DFT results

r2SCAN+rVV10 run on C₁₅H₁₄BrNO₃ (space group P1̄) finished: electrons per atom (filled shells, N 2p) = 3.5, band centre from the valence band top (filled shells, N 2p) = -4.02 eV, electrons per atom (filled shells, Br 4p) = 5.0, band centre from the valence band top (filled shells, Br 4p) = -3.16 eV
r2SCAN+U+rVV10 run on Cr₂O₅ (space group Pmmn) finished: electrons per atom (filled shells, Cr 3d) = 3.9, band centre from the valence band top (filled shells, Cr 3d) = -4.06 eV, electrons per atom (filled shells, O 2p) = 4.6, band centre from the valence band top (filled shells, O 2p) = -3.55 eV
r2SCAN+rVV10 run on InPbRbTe₃ (space group Cmcm) finished: electrons per atom (filled shells, Rb 4p) = 6.0, band centre from the valence band top (filled shells, Rb 4p) = -11.41 eV, electrons per atom (filled shells, Pb 6s) = 2.0, band centre from the valence band top (filled shells, Pb 6s) = -7.23 eV, electrons per atom (filled shells, Pb 6p) = 1.7, electrons per atom (filled shells, In 5s) = 1.1
r2SCAN+rVV10 run on C₁₆H₃₈Br₂N₂O₂ (space group P1̄) finished: electrons per atom (filled shells, N 2p) = 2.7, band centre from the valence band top (filled shells, N 2p) = -6.03 eV, electrons per atom (filled shells, Br 4p) = 5.7, band centre from the valence band top (filled shells, Br 4p) = -0.23 eV
r²SCAN run on Ba₂KN₄Re (space group P2₁) finished: electrons per atom (filled shells, K 3p) = 6.0, band centre from the valence band top (filled shells, K 3p) = -13.56 eV, electrons per atom (filled shells, Ba 5p) = 5.9, band centre from the valence band top (filled shells, Ba 5p) = -11.70 eV, electrons per atom (filled shells, Re 5d) = 4.5, band centre from the valence band top (filled shells, Re 5d) = -3.65 eV
r2SCAN+U run on Ba₃O₉U₂Y (space group Cm) finished: electrons per atom (filled shells, Ba 5p) = 5.9, band centre from the valence band top (filled shells, Ba 5p) = -13.90 eV, electrons per atom (filled shells, Y 4d) = 1.2, band centre from the valence band top (filled shells, Y 4d) = -4.79 eV, electrons per atom (filled shells, U 6d) = 1.6, band centre from the valence band top (filled shells, U 6d) = -5.33 eV
r2SCAN+rVV10 run on AcBr₈RbSn₂ (space group P1̄) finished: electrons per atom (filled shells, Rb 4p) = 6.0, band centre from the valence band top (filled shells, Rb 4p) = -9.63 eV, electrons per atom (filled shells, Ac 6d) = 1.6, electrons per atom (filled shells, Ac 5f) = 0.4, band centre from the valence band top (filled shells, Ac 5f) = -1.59 eV, electrons per atom (filled shells, Sn 5s) = 1.9
r²SCAN run on La6RuIr2Pt (space group R3) finished: electrons per atom (filled shells, La 5d) = 2.0, band centre from the Fermi level (filled shells, La 5d) = -2.20 eV, electrons per atom (filled shells, La 4f) = 0.2, band centre from the Fermi level (filled shells, La 4f) = -2.06 eV, electrons per atom (filled shells, Ru 4d) = 7.5, band centre from the Fermi level (filled shells, Ru 4d) = -1.79 eV
r²SCAN run on AuCaPd₂ (space group R3̄m) finished: electrons per atom (filled shells, Pd 4d) = 9.5, band centre from the Fermi level (filled shells, Pd 4d) = -2.54 eV, electrons per atom (filled shells, Au 5d) = 9.8, band centre from the Fermi level (filled shells, Au 5d) = -4.50 eV
r²SCAN run on CO₃Zr₈ (space group C2/m) finished: electrons per atom (filled shells, Zr 4d) = 2.8, band centre from the Fermi level (filled shells, Zr 4d) = -1.80 eV, electrons per atom (filled shells, C 2p) = 3.3, band centre from the Fermi level (filled shells, C 2p) = -3.52 eV, electrons per atom (filled shells, O 2p) = 4.9, band centre from the Fermi level (filled shells, O 2p) = -6.76 eV
r²SCAN run on CrMo₁₄Nb (space group P4/mmm) finished: electrons per atom (filled shells, Nb 4d) = 4.2, band centre from the Fermi level (filled shells, Nb 4d) = -2.70 eV, electrons per atom (filled shells, Mo 4d) = 5.1, band centre from the Fermi level (filled shells, Mo 4d) = -2.88 eV, electrons per atom (filled shells, Cr 3d) = 5.1, band centre from the Fermi level (filled shells, Cr 3d) = -2.07 eV
r²SCAN run on SrCu2In5 (space group Immm) finished: electrons per atom (filled shells, Cu 3d) = 9.7, band centre from the Fermi level (filled shells, Cu 3d) = -3.47 eV, electrons per atom (filled shells, In 5s) = 1.2, band centre from the Fermi level (filled shells, In 5s) = -5.65 eV, electrons per atom (filled shells, In 5p) = 2.3, band centre from the Fermi level (filled shells, In 5p) = -3.33 eV